Q: What does r2SCAN meta-GGA give for AuAgGeO$_{2}$ (space group C2/c)?
A: The volume is 16.0 Å³/atom.